First-principles data

Formula & System & Functional & Remark & Result \\
\hline
reaction Ir(C2H4)2(acac)* → Ir(CH3C(O)CC(CH3)O)(C2H4)2* + H* on Ir(211) precovered with 4.4 Al per nm² & 1.82 nm² cell, acac: acetylacetonate & r2SCAN+rVV10//rev-vdW-DF2 & the same calculation in rev-vdW-DF2 missed its lab check on clean surfaces' barriers; the barrier may be far too high, as the path may not begin at the reactant's lowest pose; the clean surface's value is doubtful & transition-state destabilisation relative to the clean surface, both energies referenced to the gas (positive = less stable) -0.59 eV \\
gaseous ZrH(iPr)3⁻ & doublet, rearranged, anion of: hydridotriisopropylzirconium & ωB97X-D3(BJ) & - & net atomic charge of zirconium in the Hirshfeld scheme 0.31 e; Zr Hirshfeld spin population 0.75 \\
a-Ga-Zn-O (cation ratio Ga:Zn = 2:1) & O atom (bonded to 2 Ga and 1 Zn; 3.07 Å from the defect) at an O vacancy holding one H (charge +1; as H on metal; the missing O was bonded to 2 Ga and 1 Zn; nearest metals Zn at 1.7 Å, Ga at 1.8 Å, Ga at 3.1 Å, Ga at 3.3 Å and Ga at 3.3 Å) & r²SCAN & such values missed their lab check; a learned potential made the glass & ¹⁷O C_Q 4.12 MHz; asymmetry ηQ of the quadrupole coupling tensor 0.64 \\
α-cristobalite SiO2(101) surface with a single-silanol density of 4.9 nm⁻² & reaction O-Mn(EtCp)* + H2O + H2O → O-Mn(OH)* + EtCpH + H2O (co-reactant's ligand exchange; following O-H* + Mn(EtCp)2 → O-Mn(EtCp)* + EtCpH; the grafted Mn is bonded to one O and one OH of the surface), 1.63 nm² surface cell & ωB97M-V//r2SCAN+rVV10 & r2SCAN+rVV10 missed its lab check on barriers & Ea from the adsorbed state 1.33 eV; apparent activation energy (TS relative to the separated reactants) -0.35 eV; reverse activation barrier measured from the adsorbed final state 1.11 eV; max(Ej − Ei) over all states i and later states j of the reaction path, including the desorbed state 1.99 eV \\
zinc-blende ZnS(110), with one H2S for each top Zn, a third of them split into SH and H & band of the wag of SH2 bonded to Zn (mixed with the rock of SH2 bonded to Zn; the lower in wavenumber of 2 such; 2 modes per cell) at the reacting site before the step S-H* + HfCl4 → S-HfCl3* + HCl, 1.2 nm² cell & rev-vdW-DF2 & not checked against measurements & IR intensity per cell with the field normal to the surface 6.1 km/mol \\
intermediate in the aqueous cleavage of the Si-H bond of SiH(GeH3)2-H (a cluster model of SiGe) by F⁻ with NH4⁺ & 3 further explicit waters, etchant at 1 mol/L, its parts already together, associative path; at this point: adduct & ωB97M-V/SMD//B3LYP-D4 & - & WBI(Si–H_leaving) 0.90; partial charge on the central Si from IAO population analysis 0.61 e; IAO partial charge of the leaving hydrogen atom -0.17 e; WBI of the newly formed Si–F bond 0.32 \\
bare (111)-oriented Cu & band of the rock of CH3 bonded to Si (the highest in wavenumber of 3 such; 3 modes per cell) at the reacting site after the step SiMe3(NMe2) → SiMe3* + NMe2*, cell area 0.9 nm² & rev-vdW-DF2 & not checked against measurements; the product may have lower forms & IR intensity per cell with the field normal to the surface 37 km/mol \\
Ti on Ga's site with added H near the interface of amorphous Al2O3 on β-Ga2O3(-201) & distance into β-Ga2O3 from interface 1: 2.3 Å & r²SCAN & one site in one model; its depth differs with its charge; not checked against measurements & Eb(H) at constant q = +1 (vs. free H atom, Eb > 0 means bound) 1.54 eV; Eb(H) at constant q = 0 (vs. free H atom, Eb > 0 means bound) 1.08 eV; binding energy (positive if bound) relative to a free H atom (Fermi level at the VBM of β-Ga2O3) 4.39 eV; binding energy (positive if bound) relative to a free H atom (Fermi level at mid-gap of β-Ga2O3) 2.88 eV; binding energy (positive if bound) relative to a free H atom (Fermi level at the CBM of β-Ga2O3) 1.54 eV \\